Simulation summary

According to ωB97X-D3(BJ), the product complex of the gas-phase protolysis Cu(acac)2 + HI → Cu(acac)I + Hacac (doublet; Hacac: acetylacetone (enol), acac: acetylacetonate) has a copper–oxygen distance for the bond that the reaction cleaves of 2.02 Å, a Cu-O MBO (bond broken on reaction) of 0.36, a hydrogen–iodine distance for the bond that the reaction cleaves of 4.22 Å, a H-I MBO (bond broken on reaction) of 0.00, a d(Cu–I) for the bond formed by the reaction of 2.52 Å and a Mayer bond order for the copper–iodine bond established in the course of the reaction of 0.90.
At the r2SCAN+rVV10 level, the reaction O-H* + CCTBA → O-Co2(CO)6(C6H10·H)* (CCTBA = dicobalt hexacarbonyl tert-butylacetylene) on amorphous SiO$_2$ with 4.1 OH per 100 Å² of surface (1.45 nm² periodic slab model) (remark: this method missed its lab check on barriers; one patch of a glass that a learned potential made; the adsorbed and transition states count from slightly different forms of the surface; the reference surface relaxed to a lower form; the slab has a lower form) shows a reaction barrier from the adsorbed state of 1.46 eV.
According to HSE, WP2 [Cmc21] (r2SCAN structure, axes a < c < b) has a Sharvin conductance per unit area through the (111) plane of 0.159 ×10¹⁵ S/m².
At the scalar-relativistic r2SCAN level, a pair of neutral Nb and I atoms in vacuum (unrestricted formalism, lowest electronic state obtained) shows a net number of unpaired electrons at 0.35 Å of 2, a net number of unpaired electrons at 0.4 Å of 2, a net number of unpaired electrons at 0.45 Å of 2, a net number of unpaired electrons at 0.5 Å of 6, a net number of unpaired electrons at 0.7 Å of 0.00 and a net number of unpaired electrons at 0.8 Å of 0.00.
According to r2SCAN+rVV10//rev-vdW-DF2, RuI on Ru(0001) (remark: the same calculation in rev-vdW-DF2 missed its lab check; a pose with a barely broken bond is lower; some starts fell apart, so it may be short-lived) has a formation energy referenced to solid Ru and gas-phase HI and H$_2$ of -0.87 eV.
According to r2SCAN on r2SCAN+rVV10 geometries, a B atom (in B2H6; bonded to 4 H) of reacted B2H6 (rearranged) on bare Si(100), with buckled dimers (p(2×2)) (coverage 0.85 per nm²) (remark: other products may be lower) has a B Bader charge (ground state) of 1.73 e, a Bader charge of B with the core hole (hole charge included) of -0.08 e and a ΔN$_{Bader}$ of the adsorbate (core-hole state minus ground state, overestimates charge transfer) of 0.45.
At the PBE0-D3(BJ)//ωB97X-D3(BJ) level, dissociative electron ionisation of an isolated TeHCl molecule giving neutral TeH, Cl⁺ and 2 outgoing electrons (remark: not checked against measurements) shows a thermochemical threshold at 0 K of 15.49 eV.
At the scalar-relativistic CCSD(T) level, an isolated pair of neutral Sb and Tl atoms (lowest electronic state found, classical scattering by the repulsive part of the potential, by centre-of-mass energy) (remark: not checked against measurements) shows a transport cross-section σ$_{tr}$ at E = 100 eV of 5.88 Å² and a transport cross-section σ$_{tr}$ at E = 300 eV of 3.93 Å².
According to a mean-field microkinetic model on optB88-vdW//rev-vdW-DF2 (worse than guessing on published processes), thermal ALD of rhodium films on the Rh(211) substrate by sequential exposures to [Rh(acac)3] and H$_2$ (doses: 10 Pa for 2 s then 100 Pa for 10 s, with 5 s purges, acac: acetylacetonate) (remark: this model missed its lab check; every site acts as a step edge in the model; the model has no sink for the precursor's carbon, so any that stays limits growth; no sign that the precursor is stable; saturation is unsure, as dense layers rebuild the surface) has a top of the ALD temperature window over a 50 to 400 °C sweep of 400 °C.
According to rev-vdW-DF2, the reaction MoCl5* + Si* → MoCl4* + SiCl* on Si-terminated tetragonal MoSi2(112) precovered with 16.9 Si per nm² (periodic surface cell of 1.24 square nanometres) (remark: this method missed its lab check on clean surfaces' barriers; the surface itself rearranges; the layer rearranges into a lower form than its reference; the layer has a lower arrangement that the search missed) has an activation energy relative to the separately adsorbed reactants of 0.77 eV.
According to HISS, N on O's site in monoclinic HfO2 [P21/c] (on the O site with 3 Hf neighbours at a mean 2.08 Å, net spin 1 μB at charge +4 and 0 μB at charge +3, in a metastable form at charge +3) (remark: it has rearranged away from the named sites; one charge is never the lowest (negative U); this method missed its lab check) has an ε(4+/3+) − E$_v$ of 2.24 eV and an E$_c$ − ε(4+/3+) of 4.34 eV.
According to HISS, an additional H2O unit in noncrystalline In$_2$O$_3$ (present as the molecule or as two hydroxyl species) (at a site beside a void where it rests at charge 0 as two hydroxyls, with O bonded to In at 2.18 Å, In at 2.22 Å, In at 2.27 Å, and O bonded to In at 2.19 Å, In at 2.20 Å, In at 2.35 Å) (remark: a learned potential made the glass; not checked against measurements, and a related check on crystals missed; one site in one model) has an energy of the dissociated state (two OH groups) relative to the molecular state of -0.10 eV.
According to B2GP-PLYP-D3(BJ)//ωB97X-D3(BJ), the gas-phase dissociative electron attachment e⁻ + tBuNHNH2 → NHtBu + NH2⁻ (parent molecule: tert-butylhydrazine) (remark: not checked against measurements) has a thermochemical threshold at 0 K of 1.96 eV.
According to HSE06 on r2SCAN geometries, an O atom (bonded to 1 In, 1 Ga and 2 Zn at 1.85 to 2.11 Å) in a-InGaZnO (In:Ga:Zn = 5:1:6) (defect-free quenched configuration #4) (remark: such values missed their lab check; a learned potential made the glass) has a C_Q (e²qQ/h) of ¹⁷O of 3.00 MHz.
According to r²SCAN, a La-on-Al antisite (La$_\text{Al}$) in LaAl$_2$ [Fd$\bar{3}$m, no. 227] has a defect relaxation volume (192-site supercell) of 24.7 Å3, a minimum interatomic distance between the defect atom and Al of 3.05 Å and a Bader charge of the La defect atom of 0.37 e.
According to rev-vdW-DF2//r2SCAN+rVV10, the reaction Zr* + 4 F* + C2H6(g) → Zr vacancy + ZrF3(C2H5)(g) + HF(g) at a top Zr atom (originally bonded to 6 F) on ZrF$_4$ (β polymorph), (100) surface (in-plane supercell area: 1.54 nm2) (remark: r2SCAN+rVV10 missed its lab check on which materials etch) has a net reaction energy per atom removed of 4.95 eV.
At the DD-r2SCAN level, interstitial Zr (Zr$_\text{i}$) in monoclinic ZrO$_2$ [P2$_1$/c, no. 14] (most stable geometry for each charge state) (remark: not checked against measurements) shows a lowest of the three principal elastic dipole components, charge +2, Fermi level pinned to the VBM (positive = lattice dilation) of 8.6 eV, a middle principal elastic dipole moment at charge +2, Fermi level at VBM (sign convention: positive expands the crystal) of 22.8 eV and an elastic dipole tensor, max. principal value (q = +2, E$_F$ at VBM, > 0 for expansion) of 25.6 eV.
At the r²SCAN level, an H atom (neighbours Zn at 1.72 Å (which has 3 O), Zn at 1.82 Å (4 O); nearest O at 2.49 and 2.65 Å) at interstitial H (charge -1; as H on metal; nearest metals Zn at 1.7 Å, Zn at 1.8 Å, Ga at 3.0 Å, Ga at 3.0 Å and Zn at 3.2 Å) in amorphous InGaZnO$_4$ (remark: such values missed their lab check, which had only other elements; a learned potential made the glass; usually not the lowest form at this charge) shows a ²H C_Q of -0.032 MHz and an EFG tensor asymmetry of 0.84.
According to r2SCAN+rVV10, Si-doped monoclinic HfO$_2$ (P21/c, 12.5% of cation sites) with the dopants successively filling adjacent cation planes perpendicular to the a axis of the polar phase (relaxed lattice, Hf$_{28}$Si$_4$O$_{64}$ simulation cell) (remark: not checked against measurements) has a mean electronic dielectric constant of 4.43.
At the HSE06 on r2SCAN geometries level, Al_Si at a 90° Si-core Shockley partial on the (0001) basal plane of SiC [P6$_3$mc, no. 186] (4H polytype, Burgers vector 1/3⟨1-100⟩, line along ⟨11-20⟩, glide plane (0001), core structure: glide set, with the double-period reconstruction, one defect per 12.3 Å of line) (remark: the same calculation in r2SCAN missed its lab check in Si) shows a defect–dislocation interaction energy at defect charge q = -1, with attraction counted as positive of 0.59 eV.
According to ωB97M-V//ωB97X-D3(BJ), the gas-phase silylation Zn(C2H5)2 + SiHCl3 → Zn(SiCl3)(C2H5) + C2H6 (remark: not checked against measurements) has an activation enthalpy at 298 K relative to the separated reactants on the singlet surface of 142.9 kJ/mol.
At the r2SCAN+rVV10 level, the reaction B2H6(g) → BH3* + BH3(g) (dissociative adsorption) at the two atoms of one dimer (bare Si and bare Si) on hydrogen-covered Si$_{0.75}$Ge$_{0.25}$ (001) surface with 2×1 periodicity, apart from the reaction site, with in-plane lattice constrained to silicon (ε = −1.0%) (2.36 nm² simulation cell) (remark: not checked against measurements; one random arrangement of the alloy) shows an adsorption energy before reaction (negative if bound) of -0.27 eV and an overall reaction energy, from separated reactants to separated products of -0.12 eV.
At the HSE06 on r2SCAN geometries level, an O atom (bonded to 3 Ga at 1.87 to 1.96 Å) in amorphous Ga-Zn mixed oxide with a molar Ga-to-Zn ratio of 5:1 (defect-free quenched configuration #1) (remark: such values missed their lab check; a learned potential made the glass) shows a C_Q (e²qQ/h) of ¹⁷O of 5.54 MHz.
At the ωB97M-V//ωB97X-D3(BJ) level, the gas-phase dissociative ionization e⁻ + GeH2(NMe2) → GeH2⁺ (as loosely held pieces) + NMe2 + 2 e⁻ (remark: not checked against measurements) shows a thermochemical threshold at 0 K of 10.74 eV.
According to harmonic transition-state theory on optB88-vdW//rev-vdW-DF2, the reaction CHCHCHCHC* → CCHCHCHC* + H* on Ni/Si-terminated NiSi(010) (axes b < a < c) (remark: the same calculation in rev-vdW-DF2 missed its lab check on barriers; the surface itself rearranges) has a log10 of the forward rate coefficient in s⁻¹ at 200 °C of 0.6, a log10 of the forward rate coefficient in s⁻¹ at 300 °C of 3.0, a log10 of the forward rate coefficient in s⁻¹ at 400 °C of 4.6 and a log10 k$_b$ (s⁻¹ per site, unit coverages) at 300 °C of 9.2.
At the HSE level, oxygen vacancy with incorporated hydrogen near the interface between amorphous HfO$_2$ and the amorphous In$_2$O$_3$ beneath it (distance from interface 1 into the amorphous In$_2$O$_3$: 1.3 Å) (remark: one site in one model; a nearby site is lower; a lower state of another sort isn't counted; a lower structure may be missing; the passivant doesn't stay bonded at the defect; its depth differs with its charge; not checked against measurements) shows a H dissociation energy to interstitial H 4.9 Å into a-In$_2$O$_3$, E$_F$ at the VBM of a-In$_2$O$_3$ of -0.52 eV, a binding energy (positive if bound) relative to interstitial H 4.9 Å into the amorphous In$_2$O$_3$, Fermi level at mid-gap of amorphous In$_2$O$_3$ of -0.52 eV and a binding energy versus interstitial H 4.9 Å into amorphous In$_2$O$_3$, positive if bound, n-type limit with E$_F$ at the a-In$_2$O$_3$ CBM of -0.52 eV.
According to transition-state theory on optB88-vdW//r2SCAN+rVV10, H2O adsorbed on a full inhibitor layer of bis(dimethylamino)dimethylsilane (bound by SiMe2(NMe2)2 + H* → SiC4H12N* + C2H7N; 1.4 per nm²) on Cu2O(100) with 5.6 bridging OH per nm² (a model of copper's native oxide) (1.43 nm² cell, gas at 10 Pa) (remark: r2SCAN+rVV10 missed its lab check on layers' densities and losses) has a lg θ$_{eq}$ for molecular adsorption at 250 °C, with no reactions considered of -6.7.
At the r2SCAN+rVV10 level, an I atom (bonded to Si, and to Ir of the surface) of intact adsorbed SiH2I2 on (2×2)-O_fcc/Ir(111) at θ_O = 0.25 (0.98 nm⁻² coverage) (remark: at best metastable, as a reacted form is lower) shows a bond distance R(I–Si) of 2.67 Å, a d(I–Ir_surf) of 2.65 Å and a height h above the top non-H atom of the adsorbate-free slab of 1.5 Å.
At the r2SCAN+rVV10//rev-vdW-DF2 level, layer of H adatoms on the (0001) surface of Co (periodic surface cell of 0.85 square nanometres) (remark: not checked against measurements; its magnetic state may differ from rev-vdW-DF2's) shows a ΔE$_f$ per adsorbate at 23.5 nm^-2 vs. H$_2$(g), mean of -0.30 eV.
According to DFT-LDA, an α-PbO$_2$-type (TiO$_2$)_8 cell with 5 Ti → Ge (single quasirandom atomic arrangement, relaxed to σ$_{ij}$ = 0) (remark: the same calculation in r2SCAN+rVV10 missed its lab check; these methods wrongly put other TiO2 phases below rutile; the α-PbO2-type cell's phonons weren't tested) has a ΔE$_{tot}$ w.r.t. the rutile-type phase of 4.9 meV per formula unit.
At the ωB97M-V//ωB97X-D3(BJ) level, gaseous CH3CH2SCH2CH2 (remark: not checked against measurements) shows an electron affinity (adiabatic, anion in loosely held pieces) of 1.74 eV.
At the CCSD(T)//PBE0-D3(BJ) level, the gas-phase reaction In(NEtMe)3 + H2S → In(NEtMe)2(SH) + HNEtMe (remark: not checked against measurements) shows an enthalpy change of the reaction at 298 K of -81.8 kJ/mol.